Computed values

When V₂FeCo₃ (C2, No. 5) (ε_biax = +4.5% in the (001) plane, all other strains zero) is calculated with r2SCAN (remark: doubtful), the density of electronic states g(E) within roughly 0.2 eV on either side of the Fermi level is 0.954 states/eV per atom, the spin polarization near E_F is -30.58 % and the maximum local spin moment is 2.681 μ_B.
When Rh₃IrAl₄ (P4/mmm, No. 123) (at 2.5 GPa) is calculated with r2SCAN, the density of electronic states g(E) within roughly 0.2 eV on either side of the Fermi level is 0.257 states/eV per atom.
We ran r2SCAN on TaMoRuCo₄Rh (Amm2, No. 38) ([100] axis strained uniaxially by +3%) and found that its density of electronic states g(E) within roughly 0.2 eV on either side of the Fermi level is 0.734 states/eV per atom, its energy difference ΔE with respect to the unstrained lattice is 14.80 meV atom⁻¹ and its longitudinal stress in uniaxial tension (+) or compression (−) is 12.67 GPa.
When Pd3Si4 (R-3m) (+1.2% biaxial strain in the (0001) plane) is calculated with r2SCAN, the density of electronic states g(E) within roughly 0.2 eV on either side of the Fermi level is 0.305 states/eV per atom, the energy difference ΔE with respect to the unstrained lattice is 3.143 meV atom⁻¹ and the avg. in-plane stress (+ = tension) is 2.704 GPa.
We ran PBEsol on ReRuFeAl (F4̄3m, No. 216) (keeping the MnRuFeAl lattice) and found that its density of electronic states g(E) within roughly 0.2 eV on either side of the Fermi level is 0.940 states/eV per atom, its Fermi-surface average of v_F is 2.259 10⁵ m/s, its spin polarization near E_F is 70.27 %, its G_VRH is 54.65 GPa, its Hill-averaged Young's modulus is 156.4 GPa and its C12 is 373.9 GPa.
We ran LDA on NiTeBr (R3m) (on the lattice of RhTeBr) and found that its density of electronic states g(E) within roughly 0.2 eV on either side of the Fermi level is 1.060 states/eV per atom, its Fermi-surface average of v_F is 2.573 10⁵ m/s and its maximum local spin moment is 0.000 μ_B.
When Ir₅Pd (P4/mmm, No. 123) (keeping the Pt₅Pd lattice) is calculated with BLYP, the density of electronic states g(E) within roughly 0.2 eV on either side of the Fermi level is 1.402 states/eV per atom.
We ran HSE06 on NbRu₅Al₄ (P4/mmm, No. 123) (at 5 GPa) and found that its density of electronic states g(E) within roughly 0.2 eV on either side of the Fermi level is 0.329 states/eV per atom.
When Mo₂CrNiN (P4/mmm, No. 123) (keeping the Mo₂CrPtN lattice) is calculated with TPSS, the density of electronic states g(E) within roughly 0.2 eV on either side of the Fermi level is 0.970 states/eV per atom, the spin polarization near E_F is 9.30 % and the maximum local spin moment is 1.701 μ_B.
We ran v2-sregTM on Ti2Fe2RhPtAl2 (P-4m2) (remark: doubtful) and found that its density of electronic states g(E) within roughly 0.2 eV on either side of the Fermi level is 0.367 states/eV per atom, its spin polarization near E_F is 99.19 % and its maximum local spin moment is 0.902 μ_B.
When Sc₂Ti₂Ir₃ (R3̄m, No. 166) ([11̄00] axis strained uniaxially by +3%) is calculated with vdW-DF, the density of electronic states g(E) within roughly 0.2 eV on either side of the Fermi level is 0.477 states/eV per atom.
When ReTiSe₄ (Cmmm, No. 65) is calculated with r2SCAN, the density of electronic states g(E) within roughly 0.2 eV on either side of the Fermi level is 0.793 states/eV per atom.